Simulation summary

When benzotriazole adsorbed on dried amorphous SiO2, with strained, exposed Si and 1.4 free OH per nm² (molecularly adsorbed at 0.69 per nm²) is calculated with r²SCAN+rVV10 (remark: one small patch, and a learned potential made the glass; the surface is metastable, as it has a lower form), the adsorption-induced deformation energy of the surface is 1.00 eV, the distortion energy of the adsorbate, E_dist,ads is 0.09 eV, the interaction energy between the distorted adsorbate and distorted surface is -2.83 eV and the nonlocal correlation contribution to the adsorption energy (dispersion) is -0.35 eV.